DFT results

Calculations on B trapped at a vacancy of Mo in Mo2C (Pbcn) (B next to 1 C and 4 Mo) with PBEsol on rescaled r2SCAN geometries (remark: not checked against measurements) yield an Eb of interstitial B to the vacancy (no ZPE, Eb > 0 for attraction) of 0.94 eV and an Eb(B–vacancy) for interstitial B (positive = bound, incl. r²SCAN ZPE) of 0.96 eV.
With HSE06, we obtain for substitutional Ir on the As site in alpha-As₂Se₃ (4e Wyckoff site, 3 Se neighbours, mean distance 2.43 Å) (remark: a lower state may be missing; spin-orbit coupling matters here, and is left out; less sure for a partly filled d or f shell) an E(2-/0) - E_VBM of 1.49 eV and an E_CBM - E(2-/0) of 0.55 eV.
Calculations on a recoiling Al atom in AlN (P63mc) (wurtzite structure, bonded to 4 N, 192-atom cell at 0 K, kicked along [-0.73 1 -0.27 -0.28], 43° from pointing at a bonded neighbour, on a line that passes 1.0 Å from the N atom 3.5 Å ahead) with r2SCAN molecular dynamics (remark: not checked against measurements; from the kinematics of one head-on collision with a free atom) yield a threshold H ion energy for any lasting displacement damage of 611 eV, a threshold He ion energy for any lasting displacement damage of 188 eV, a threshold B ion energy for any lasting displacement damage of 104 eV, a threshold F ion energy for any lasting displacement damage of 87.4 eV, a threshold Ar ion energy for any lasting displacement damage of 88.1 eV and a threshold As ion energy for any lasting displacement damage of 109 eV.
With HSE06, we obtain for interstitial Pd in diamond cubic Si (Fd-3m) (neutral) (remark: rough, as an atom is too loosely held to be harmonic) a radial force constant kr between Pd and each of its 4 nearest Si neighbours of 4.1 eV/Å² and a bond-stretching force constant k between Pd and its 5th through 10th closest Si atoms of 1.0 eV/Å².